{"formula": "gas-phase reaction HfCl4 + NH3 → HfCl3(NH2) + HCl", "xc": "transition-state theory on ωB97M-V//PBE0-D3(BJ)", "remark": "not checked against measurements; the saddle lies below the separated products; the barrier from the reactants' complex may be much higher", "log10 of the rate per molecule in s⁻¹ under 100 Pa of the co-reactant (200 °C)": -4.6, "log10 of the rate per molecule in s⁻¹ under 100 Pa of the co-reactant (300 °C)": -3.2, "log10 of the rate per molecule in s⁻¹ under 100 Pa of the co-reactant (400 °C)": -2.2}
{"formula": "the gas-phase reaction TiBr4 + NH3 → TiBr3(NH2) + HBr", "xc": "transition-state theory on ωB97M(2)//PBE0-D3(BJ)", "remark": "not checked against measurements; the barrier from the reactants' complex may be much higher", "log10 of the rate per molecule in s⁻¹ under 100 Pa of the co-reactant (200 °C)": -7.1, "log10 of the rate per molecule in s⁻¹ under 100 Pa of the co-reactant (300 °C)": -5.2, "log10 of the rate per molecule in s⁻¹ under 100 Pa of the co-reactant (400 °C)": -3.9}
{"formula": "gas-phase reaction Ti(C5Me5)(OMe)3 + HF → Ti(C5Me5)F(OMe)2 + MeOH", "xc": "transition-state theory on ωB97M(2)//PBE0-D3(BJ)", "remark": "not checked against measurements; the reactants first form a complex; the barrier from the reactants' complex may be much higher", "log10 of the rate per molecule in s⁻¹ under 100 Pa of the co-reactant (200 °C)": 4.3, "log10 of the rate per molecule in s⁻¹ under 100 Pa of the co-reactant (300 °C)": 3.9, "log10 of the rate per molecule in s⁻¹ under 100 Pa of the co-reactant (400 °C)": 3.6}
{"formula": "gas-phase reaction Te(NMe2)2 + NH3 → Te(NH2)(NMe2) + HNMe2", "xc": "transition-state theory on PBE0-D3(BJ)", "remark": "not checked against measurements; the barrier from the reactants' complex may be much higher", "log10 of the rate per molecule in s⁻¹ under 100 Pa of the co-reactant (200 °C)": -4.8, "log10 of the rate per molecule in s⁻¹ under 100 Pa of the co-reactant (300 °C)": -3.5, "log10 of the rate per molecule in s⁻¹ under 100 Pa of the co-reactant (400 °C)": -2.6}